First-principles data

We ran PBEsol on TiAl (space group P21/m) (remark: doubtful: it relaxed to a cell whose proportions differ from the given one's by over 8%) and found that its E_form is -0.37 eV/atom. As measured, TiAl (P4/mmm) has a formation enthalpy of -75 kJ/mol, or -0.389 eV/atom (298 K). We ran TM on HfTa₃CN₃ (space group Amm2, #38) (remark: doubtful: it includes the strain energy of another functional's geometry) and found that its E_form is -1.15 eV/atom.